Within DFT (PBEsol), Co3GeSnS2 in R-3m is found to have a lattice parameter a of 5.115 Å and a c-axis lattice parameter of 12.98 Å.

Within DFT-LDA, InAlN2 in I-42d is found to have a lattice parameter a of 4.654 Å, a c-axis lattice parameter of 9.134 Å, a theoretical density of 5.700 g/cm^3, an average nearest-neighbor distance ⟨d_NN⟩ of 1.949 Å and a shortest interatomic contact of 1.888 Å.

hcp Ru in P63/mmc was studied in DFT (PBE), where its lattice parameter a equals 2.722 Å, its c-axis lattice parameter equals 4.287 Å, its theoretical density equals 12.20 g/cm^3, its average nearest-neighbor distance ⟨d_NN⟩ equals 2.658 Å and its shortest interatomic contact equals 2.658 Å. In experiments on Ru (P63/mmc), a = 2.704, c = 4.282 Å (hcp, 298 K) and the density is 12.4 g/cm³ (hcp, 293 K).

Within DFT (PBE), a substitutional Zn impurity at the Al site (site 2 of 5) in Ti4CoAl7 in Pmmm (7.14% Zn-doped) (remark: not the ground state) is found to have a lattice parameter a of 3.880 Å, a unit-cell parameter b of 3.982 Å, a c-axis lattice parameter of 11.93 Å, a mean distance between the dopant and its 12 nearest neighbours of 2.810 Å and a ΔV_atom/V_atom of -0.400 %.

HfZrO4 (HZO) in P21/m was studied in DFT (PBEsol), where its lattice parameter a equals 6.277 Å, its unit-cell parameter b equals 3.576 Å, its c-axis lattice parameter equals 6.278 Å, its theoretical density equals 8.402 g/cm^3, its average nearest-neighbor distance ⟨d_NN⟩ equals 2.069 Å and its interaxial angle β in the conventional cell equals 110.6 degrees.

La3Ga in Pm-3m was studied in DFT (PBE), where its lattice parameter a equals 4.953 Å, its theoretical density equals 6.649 g/cm^3, its average nearest-neighbor distance ⟨d_NN⟩ equals 3.502 Å and its shortest interatomic contact equals 3.502 Å.

A substitutional Te impurity at the Se site in TiSSe in P3m1 (on 1 of 9 sublattice sites) was studied in PBE+D3(BJ), where its lattice parameter a equals 3.423 Å, its c-axis lattice parameter equals 5.802 Å, its mean distance between the dopant and its 3 nearest neighbours equals 2.758 Å and its ΔV_atom/V_atom equals 1.600 %.

A substitutional Ga impurity at the Al site (next to 4 Ag and 8 Al) in AgAl3 in P4/mmm (-1% biaxial strain in the (001) plane, 1/24 doping) was studied in DFT (PBE), where its lattice parameter a equals 2.860 Å, its c-axis lattice parameter equals 8.078 Å, its mean distance between the dopant and its 12 nearest neighbours equals 2.871 Å and its ΔV_atom/V_atom equals 0.140 %.

Si2CGe in Cm was studied in DFT (PBEsol), where its lattice parameter a equals 12.79 Å, its unit-cell parameter b equals 3.380 Å and its c-axis lattice parameter equals 8.606 Å.

MgCdSe2 in P3m1 was studied in DFT (PBE), where its lattice parameter a equals 4.315 Å, its c-axis lattice parameter equals 7.001 Å, its theoretical density equals 4.334 g/cm^3, its average nearest-neighbor distance ⟨d_NN⟩ equals 2.620 Å and its shortest interatomic contact equals 2.604 Å.

Within DFT (PBEsol), a substitutional Cl impurity at the Te site (next to 3 Al and 1 Cu) in CuAlTe2 (copper aluminum ditelluride) in P3m1 (12.5% Cl-doped) is found to have a lattice parameter a of 4.251 Å, a c-axis lattice parameter of 6.951 Å, a mean distance between the dopant and its 4 nearest neighbours of 2.900 Å and a ΔV_atom/V_atom of 0.147 %.

A substitutional Si impurity at the Al site in AlBNP in P-6m2 (11.1% Si-doped) was studied in r²SCAN+D3(BJ), where its lattice parameter a equals 3.136 Å, its c-axis lattice parameter equals 6.650 Å, its mean distance between the dopant and its 3 nearest neighbours equals 1.701 Å and its ΔV_atom/V_atom equals -3.617 %.

Fe2CoNi in P4/mmm was studied in DFT (PBEsol), where its lattice parameter a equals 3.563 Å and its c-axis lattice parameter equals 3.398 Å.

Within r2SCAN meta-GGA, Mg substituting for Na (site 3 of 4) in Na4FeO4 in P-1 (6.25% Mg) is found to have a lattice parameter a of 5.731 Å, a unit-cell parameter b of 5.632 Å, a c-axis lattice parameter of 8.181 Å, a mean distance between the dopant and its 5 nearest neighbours of 2.095 Å and a ΔV_atom/V_atom of -1.124 %.

A substitutional Ge impurity at the Si site (next to 2 Hf, 3 Mo, 6 Si and 1 Ti) in HfTiMo2Si4 in Pmm2 (12.5% Ge-doped) was studied in DFT (PBE), where its lattice parameter a equals 3.047 Å, its unit-cell parameter b equals 7.908 Å, its c-axis lattice parameter equals 5.267 Å, its mean distance between the dopant and its 12 nearest neighbours equals 2.877 Å and its ΔV_atom/V_atom equals 0.888 %.

A substitutional Pb impurity at the Ga site in a sheet of InGaSe2 (on 1 of 9 sublattice sites) was studied in DFT (PBEsol), where its lattice parameter a equals 3.903 Å, its distance between the outermost atomic planes equals 5.336 Å, its mean distance between the dopant and its 4 nearest neighbours equals 2.846 Å and its relative variation of the area per atom equals 1.986 %.

La2Ru6InSi3 in Pmm2 was studied in DFT (PBEsol), where its lattice parameter a equals 3.692 Å, its unit-cell parameter b equals 5.585 Å and its c-axis lattice parameter equals 10.09 Å.

Zn2Hg6SeSTe6 in R3m was studied in DFT (PBEsol), where its lattice parameter a equals 8.885 Å, its c-axis lattice parameter equals 21.70 Å, its theoretical density equals 7.425 g/cm^3, its average nearest-neighbor distance ⟨d_NN⟩ equals 2.595 Å and its mean nearest-neighbour distance of Zn equals 2.393 Å.

TaSiC2 in P63mc was studied in DFT (PBE), where its lattice parameter a equals 3.212 Å, its c-axis lattice parameter equals 11.13 Å, its theoretical density equals 7.782 g/cm^3, its average nearest-neighbor distance ⟨d_NN⟩ equals 1.969 Å and its shortest interatomic contact equals 1.937 Å.

Within DFT (PBEsol), a substitutional In impurity at the Pb site (site 1 of 2) in Pb4SnSe5 in C2/m (on 1 of 12 sublattice sites) is found to have a lattice parameter a of 7.428 Å, a unit-cell parameter b of 4.266 Å, a c-axis lattice parameter of 17.63 Å, a mean distance between the dopant and its 6 nearest neighbours of 2.926 Å and a ΔV_atom/V_atom of -0.939 %.

Within DFT (PBEsol), a substitutional Br impurity at the Cl site in Pt2NCl in P-4m2 (on 1 of 8 sublattice sites) is found to have a lattice parameter a of 3.040 Å, a c-axis lattice parameter of 6.556 Å, a mean distance between the dopant and its 4 nearest neighbours of 2.526 Å and a ΔV_atom/V_atom of 0.938 %.

A substitutional Si impurity at the Ge site (next to 5 Ge, 3 Nb and 2 Ta) in Ta2NbGe6 in C222 (4.17% Si-doped) was studied in DFT (PBEsol), where its lattice parameter a equals 4.933 Å, its unit-cell parameter b equals 8.546 Å, its c-axis lattice parameter equals 6.738 Å, its mean distance between the dopant and its 10 nearest neighbours equals 2.750 Å and its ΔV_atom/V_atom equals -0.349 %.

Within DFT (PBEsol), PbSnSeTe in R3m is found to have a lattice parameter a of 4.381 Å, a c-axis lattice parameter of 21.44 Å, a theoretical density of 7.443 g/cm^3, an average nearest-neighbor distance ⟨d_NN⟩ of 3.046 Å and a shortest interatomic contact of 2.982 Å.

Within DFT (PBE), TiTaRu2 in Fm-3m is found to have a lattice parameter a of 6.256 Å.

Within r2SCAN meta-GGA, a substitutional Zn impurity at the Al site in zinc-blende aluminum arsenide (on 1 of 16 sublattice sites) is found to have a lattice parameter a of 5.674 Å, a mean distance between the dopant and its 4 nearest neighbours of 2.453 Å and a ΔV_atom/V_atom of -0.124 %.

MgAg in R-3m was studied in DFT (PBEsol), where its lattice parameter a equals 3.013 Å and its c-axis lattice parameter equals 13.80 Å.

A substitutional O impurity at the N site (next to 2 Ga, 2 Sc and 2 Y) in Sc2YGaN4 in Pmmm (on 1 of 16 sublattice sites) was studied in DFT (PBEsol), where its lattice parameter a equals 3.173 Å, its unit-cell parameter b equals 4.627 Å, its c-axis lattice parameter equals 6.303 Å, its mean distance between the dopant and its 6 nearest neighbours equals 2.317 Å and its ΔV_atom/V_atom equals -0.272 %.

A substitutional Zn impurity at the Al site (next to 2 As and 2 P) in Al3P2As in Imm2 (on 1 of 15 sublattice sites) was studied in DFT (PBEsol), where its lattice parameter a equals 3.893 Å, its unit-cell parameter b equals 11.74 Å, its c-axis lattice parameter equals 5.561 Å, its mean distance between the dopant and its 4 nearest neighbours equals 2.392 Å and its ΔV_atom/V_atom equals -0.276 %.

Within r2SCAN meta-GGA, a substitutional C impurity at the N site in Ti3N2 in R-3c (12.5% C-doped) is found to have a lattice parameter a of 5.195 Å, a c-axis lattice parameter of 14.48 Å, a mean distance between the dopant and its 6 nearest neighbours of 2.118 Å and a ΔV_atom/V_atom of 0.862 %.

Within DFT (PBEsol), Al substituting for Ga in CuGaSe2 in P3m1 (1 in 9) is found to have a lattice parameter a of 3.946 Å, a c-axis lattice parameter of 6.444 Å, a mean distance between the dopant and its 4 nearest neighbours of 2.452 Å and a ΔV_atom/V_atom of -0.079 %.

ZnZr2 in I4/mmm was studied in DFT (PBE), where its lattice parameter a equals 3.297 Å, its c-axis lattice parameter equals 11.34 Å, its theoretical density equals 6.678 g/cm^3, its average nearest-neighbor distance ⟨d_NN⟩ equals 2.931 Å and its shortest interatomic contact equals 2.931 Å. When it is measured, a = 3.3, c = 11.26 Å (MoSi2 type).

Within PBE+D3(BJ), Ge2P2Te in P-3m1 is found to have a lattice parameter a of 3.604 Å, a c-axis lattice parameter of 10.04 Å, a theoretical density of 4.920 g/cm^3, an average nearest-neighbor distance ⟨d_NN⟩ of 2.440 Å and an average interlayer distance d of 10.04 Å.